Simulation summary

## freestanding ZrO₂ membrane with (001) faces and 6 cation layers, derived from the polar oIII polymorph (Pca2_1), polar axis c, 1×2 cell, with 2 × (OH⁻ added on the positive face and H⁺ added on the negative face), doped with 2 N for O and 1 O vacancy per 53 Å² cell, dopants in the middle layers
r²SCAN+rVV10 results
remark: not checked against measurements; the doped film is only metastable
E_sol (NH₃ in, H₂O out): 3.174 eV per N

## freestanding HfO₂ membrane with (100) faces and 6 cation layers, derived from the polar oIII polymorph (Pca2_1), polar axis c, 1×2 cell, bare, doped with 2 N for O and 1 O vacancy per 51 Å² cell, dopants in the outermost cation layer
PBEsol on r²SCAN+rVV10 geometries results
remark: not checked against measurements; the doped film is only metastable
E_sol (NH₃ in, H₂O out): 2.582 eV per N
E_vac offset change vs. undoped film (dopant-side face − far face): -0.27 eV

## freestanding Hf₀.₅Zr₀.₅O₂ membrane with (001) faces and 6 cation layers, derived from the polar oIII polymorph (Pca2_1), polar axis c, Hf and Zr in alternate planes, 1×2 cell, with 2 × (OH⁻ added on the positive face and H⁺ added on the negative face), doped with 2 N for O and 1 O vacancy per 53 Å² cell, dopants in the outermost cation layer at the polarization's negative face
PBEsol on r²SCAN+rVV10 geometries results
remark: not checked against measurements; includes a lasting rearrangement of the host
E_sol (NH₃ in, H₂O out): 1.761 eV per N